r²SCAN gives Ca2SnS2O2 in Pbam a ΔEf of -1.97 eV atom⁻¹.

HSE predicts that Hf4ZrC2N3 in C2/m, no. 12 (remark: doubtful: it includes the strain energy of another functional's geometry) has a ΔEf of -1.55 eV atom⁻¹.

r2SCAN+D3(BJ)-ATM gives LiPoO2Br in P2_1/m, no. 11 a ΔEf of -1.44 eV atom⁻¹.

HSE gives CaNi4Sb2 in P4_2/mnm, no. 136 (remark: doubtful: it includes the strain energy of another functional's geometry) a ΔEf of -0.34 eV atom⁻¹.

HSE predicts that CaPdAuGa2 in P4/nmm, no. 129 (remark: doubtful: it includes the strain energy of another functional's geometry) has a ΔEf of -0.72 eV atom⁻¹.

PET-OMat-S (machine-learned potential) gives Mg3RuPd2InGe2 in Amm2 a ΔEf of -0.43 eV atom⁻¹.

SevenNet-l3i5 (machine-learned potential) predicts that CrRu3 in P6_3/mmc, no. 194 has a ΔEf of 0.01 eV atom⁻¹.

r²SCAN predicts that TaIrGe in P-43m, no. 215 has a ΔEf of -0.40 eV atom⁻¹.

r²SCAN predicts that TaNb3Mo in P-1, no. 2 has a ΔEf of -0.07 eV atom⁻¹.

r²SCAN predicts that ZrNiZn3 in P2_1/m, no. 11 has a ΔEf of -0.27 eV atom⁻¹.

BLYP gives Na4AgCl5 in R-3m (remark: doubtful: it includes the strain energy of another functional's geometry) a ΔEf of -1.68 eV atom⁻¹.

WC gives Ba2SrMg3O6 in C2 a ΔEf of -2.75 eV atom⁻¹.

r²SCAN gives HfRuGa in P-62m, no. 189 a ΔEf of -0.71 eV atom⁻¹.

LDA gives SrMg2Ag2Sn2 in R-3m, no. 166 (remark: doubtful: it includes the strain energy of another functional's geometry) a ΔEf of -0.40 eV atom⁻¹.

HSE predicts that BaAu2SnSe4 in I222, no. 23 has a ΔEf of -0.82 eV atom⁻¹.

r²SCAN predicts that V4W3Mn in P4/mmm, no. 123 has a ΔEf of -0.07 eV atom⁻¹.

r2SCAN+D3(BJ) gives TiTaCu in P4/nmm, no. 129 a ΔEf of -0.07 eV atom⁻¹.

PBEsol+D3 gives AgHg2GaS2Se2 in Cm, no. 8 (remark: doubtful: it includes the strain energy of another functional's geometry) a ΔEf of -0.32 eV atom⁻¹.

r²SCAN predicts that TiVO4 in I4_1md, no. 109 has a ΔEf of -2.99 eV atom⁻¹.

MACE-MPA-0 (machine-learned potential) gives NiRhCo8Pt in Cm, no. 8 a ΔEf of 0.00 eV atom⁻¹.

r²SCAN predicts that Na5AsO4Te in P4/nmm, no. 129 has a ΔEf of -1.64 eV atom⁻¹.

HSE predicts that NaAg3ZrSe2S2 in Cmm2, no. 35 has a ΔEf of -0.88 eV atom⁻¹.

HSE predicts that MgVO3 in Cmcm, no. 63 has a ΔEf of -2.79 eV atom⁻¹.

BLYP predicts that Ti4Pt4AlInSb2 in I-4, no. 82 (remark: doubtful: it includes the strain energy of another functional's geometry) has a ΔEf of -0.83 eV atom⁻¹.

PET-OMat-S (machine-learned potential) predicts that PdNi2B in Cmcm, no. 63 has a ΔEf of -0.22 eV atom⁻¹.

PET-MAD-S 1.6 (machine-learned potential) predicts that IrAl3 in Cmcm, no. 63 has a ΔEf of -0.69 eV atom⁻¹.

GGA-PBEsol predicts that BaCaCoNaN in Imma, no. 74 has a ΔEf of -0.19 eV atom⁻¹.

PET-MAD-S 1.6 (machine-learned potential) gives Hf3ZrC2Sn2 in P3m1 a ΔEf of -0.88 eV atom⁻¹.

rMS-RPBEl predicts that a nanosheet of ZrV2SnSe8 in C2, no. 5 (1-layer-thick film) (remark: doubtful: it includes the strain energy of another functional's geometry) has a ΔEf of -0.69 eV atom⁻¹.

LDA predicts that D019 WIr3 (remark: doubtful: it includes the strain energy of another functional's geometry) has a ΔEf of -0.37 eV atom⁻¹.

rVV10 predicts that HMnCl3 in P-1, no. 2 (remark: not the ground state) has a ΔEf of -0.96 eV atom⁻¹.

vdW-DF3-opt1 predicts that Sr3PbBa2B2N6 in I4mm, no. 107 has a ΔEf of -0.90 eV atom⁻¹.